Calculated properties

GGA-PBEsol run on (010)-oriented Au3 Sb2 surface (Ibam), 5.7 Å thick film finished: work function Φ = 4.59 eV
r2SCAN+rVV10 run on (001)-oriented Ca1 In2 Ni1 surface (Cmcm), 3.8 Å thick film finished: work function Φ = 3.76 eV
MGGAC run on TaPt (P4/mmm), (101) surface, 9.2 Å film finished: work function Φ = 4.92 eV
r²SCAN run on (100)-oriented Ag2 In3 surface (C2/m), 13.5 Å thick film finished: work function Φ = 4.06 eV
MS1 run on (001)-oriented Ga1 Ge2 Pd8 surface (Immm), 17.4 Å thick film finished: work function Φ = 4.82 eV
DFT-LDA run on (010)-oriented C2 La2 O1 surface (C2/c), 6.4 Å thick film (remark: doubtful) finished: work function Φ = 2.20 eV
HSE12 run on (100)-oriented Cu8 Fe1 surface (I4/mmm), 7.6 Å thick film (remark: not the ground state) finished: work function Φ = 4.40 eV
HISS run on Gd1 Si1, (010)-cut slab, thickness ≈ 8 Å finished: work function Φ = 3.25 eV
optPBE-vdW run on MgSc3Ru2 (P4/mmm), (110) surface, 9.1 Å film finished: work function Φ = 4.00 eV
optB88-vdW run on Ir2 Mg1 Ti2, (101)-cut slab, thickness ≈ 11 Å, indices referred to the ordered cell, Ru substituted for the outermost Ir finished: work function Φ = 3.87 eV
vdW-DF-C09 run on (110)-oriented Ag1 Au1 Ca1 Y1 surface (F-43m), 5.0 Å thick film finished: work function Φ = 2.32 eV
DFT-LDA run on (11-20)-oriented Ag1 Al3 Ni2 surface (P3m1), 4.2 Å thick film finished: work function Φ = 4.55 eV
HSEsol run on (110)-oriented Nb1 Rh1 surface (Pmma), 3.7 Å thick film finished: work function Φ = 3.94 eV
HSE run on (0001)-oriented Au1 Pt2 surface (P-3m1), 20.9 Å thick film finished: work function Φ = 5.90 eV
HISS run on (001)-oriented Ni1 Sc1 Ti1 surface (Pnma), 11.0 Å thick film finished: work function Φ = 2.70 eV
r2SCAN+D3(BJ)-ATM run on (010)-oriented C2 N2 Ti3 V1 surface (Cm), 4.5 Å thick film finished: work function Φ = 3.75 eV
r²SCAN run on (110)-oriented Au3 Ca1 Y2 surface (P4/mmm), 10.1 Å thick film finished: work function Φ = 3.18 eV
WC run on (100)-oriented Ge2 La1 Ru2 surface (I4/mmm), 8.5 Å thick film finished: work function Φ = 3.91 eV
GGA-PBEsol run on (110)-oriented Ru1 Ti2 W1 surface (P4/mmm), 8.7 Å thick film finished: work function Φ = 4.59 eV
optB88-vdW run on (100)-oriented Ir5 Rh4 surface (I4/mmm), 4.0 Å thick film finished: work function Φ = 4.65 eV
r2SCAN+SOC run on (10-11)-oriented Ta6 V7 surface (R-3m), 12.8 Å thick film finished: work function Φ = 4.06 eV
HSE run on (100)-oriented Ag2 Ca3 surface (P4/mbm), 4.0 Å thick film finished: work function Φ = 2.75 eV
GGA-PBEsol run on (100)-oriented Fe3 Ni6 Pd1 surface (P21/m), 12.6 Å thick film finished: work function Φ = 4.56 eV
GGA-PBEsol run on (110)-oriented Se4 V3 surface (C2/m), 6.4 Å thick film (remark: not the ground state) finished: work function Φ = 4.73 eV
r²SCAN run on (11-20)-oriented Mg2 Ru1 Sn1 surface (P63/mmc), 9.1 Å thick film finished: work function Φ = 4.17 eV
GGA-PBEsol run on PtAu4Ag (Cmc21), (010) surface, 7.4 Å film (remark: doubtful: the cells may differ in a second way, such as a distortion that only some of them made, so their differences needn't come from the stated change) finished: work function Φ = 5.22 eV
HISS run on Se1 Ti1, (11-20)-cut slab, ~8 Å thick, outermost Se replaced by Te (remark: doubtful: this k-mesh is coarse for a metal) finished: work function Φ = 4.10 eV
GGA-PBEsol run on Ni4 P2 Sr1, (001)-cut slab, thickness ≈ 9 Å, indices referred to the ordered cell, Zr substituted for the outermost Sr finished: work function Φ = 4.59 eV
HSE run on (110)-oriented Ru2 V1 Zn1 surface (Fm-3m), 4.2 Å thick film (remark: doubtful) finished: work function Φ = 4.77 eV
r²SCAN run on (100)-oriented Au3 Bi2 Sb1 surface (Cmcm), 20.4 Å thick film finished: work function Φ = 4.29 eV
r²SCAN run on (100)-oriented C1 Nb1 Ti2 surface (C2/m), 9.9 Å thick film finished: work function Φ = 3.98 eV
HSE03 run on La3AgAl3Ge2 (P-62m), (10-10) surface, 6.3 Å film finished: work function Φ = 2.59 eV